Simulation summary

formula; symmetry; theory; result
ScZnSn; P6₃/mmc; r2SCAN meta-GGA; "electrons per atom (filled shells, Sc 3d) 2.1; band centre from the Fermi level (filled shells, Sc 3d) -1.93 eV; electrons per atom (filled shells, Zn 3d) 9.9; band centre from the Fermi level (filled shells, Zn 3d) -8.10 eV; electrons per atom (filled shells, Sn 5s) 1.5; band centre from the Fermi level (filled shells, Sn 5s) -8.45 eV"
SrLaAgTe3; Pnma; r2SCAN+rVV10; "electrons per atom (filled shells, Ag 4d) 9.9; band centre from the valence band top (filled shells, Ag 4d) -4.09 eV; electrons per atom (filled shells, La 5d) 1.9; electrons per atom (filled shells, La 4f) 0.2; band centre from the valence band top (filled shells, La 4f) -1.08 eV; electrons per atom (filled shells, Te 5s) 1.8"